First-principles data

## Heusler Pd₂MnAl, (110) surface plane, Pd₂MnAl-terminated, with Pd₂MnAl beneath
DFT-r2SCAN results
work function Φ: 4.6 eV

## Mo₀.₈₇₅Cr₀.₁₂₅Te₂ [P6₃/mmc], random mixed crystal
r2SCAN+rVV10 results
mean absolute spin magnetic moment within Cr atomic spheres: 2.50 μB
mean absolute spin magnetic moment within Mo atomic spheres: 0.12 μB

## indium gallium zinc oxide (InGaZnO₄) [P2/m], Sn_Ga–V_Zn, ordered alloy
PBE0 results
binding energy of the complex (isolated defects minus complex) for Sn_Ga• + V_Zn′′ -> (Sn_Ga–V_Zn)′: 0.99 eV

## LiNbO3-type magnesium metastannate, Oᵢ center
DFT-HSE06 results
(2+/+) thermodynamic transition level above the valence band edge: 0.97 eV
(2+/+) thermodynamic transition level below the conduction band edge: 3.17 eV
(+/0) thermodynamic transition level above the valence band edge: 1.19 eV
(+/0) thermodynamic transition level below the conduction band edge: 2.96 eV
(0/2-) thermodynamic transition level above the valence band edge: 3.51 eV
(0/2-) thermodynamic transition level below the conduction band edge: 0.63 eV

## V₃GaC₂ [P6₃/mmc], (101̄0) surface plane, terminated by 0.5 Ga (out of VGa), with V (out of VC), C (out of VC), VGa₀.₅ (out of VGa) and VC beneath
DFT-r2SCAN results
surface energy: 2.0 J/m^2

## MnV₃(PO₄)₄ [Pm], (011) surface plane, O-terminated, with O, P, 2 O and Mn beneath
DFT-r2SCAN results
work function Φ: 6.5 eV

## Ba₃V₂Se₈ [R3̄m], (0001) surface plane, Ba-terminated, with 3 Se beneath
r2SCAN+rVV10 results
isotropic surface stress f (tensile positive): 0.4 N/m

## MgSn₅Te₆ [C2/m], (101̄) surface plane, Te-terminated, with MgSn₅Te₄ beneath
r2SCAN+rVV10 results
change in distance of the outermost Te atoms from the slab midplane on relaxation: -0.02 angstrom

## Na3AlS3 [P21/c], (10-2) surface, ending in Na over Na, from the bulk band edges
DFT-r2SCAN results
valence band maximum below the vacuum level: 4.7 eV

## ScTi₂Cu₄ [I4/mmm], (001) surface plane, Sc-terminated, with Cu beneath
DFT-r2SCAN results
work function Φ: 3.5 eV

## chalcopyrite cadmium tin diphosphide [I4̄2d], Sn_Cd center
DFT-HSE06 results
remark: further charges may be stable
(2+/+) thermodynamic transition level above the valence band edge: 1.15 eV
(2+/+) thermodynamic transition level below the conduction band edge: 0.05 eV

## cadmium formate dihydrate (C₂H₆CdO₆) [P2₁/c], (010) surface plane, HO-terminated, with O beneath, from the bulk band edges
DFT-HSE06 results
valence band maximum below the vacuum level: 8.1 eV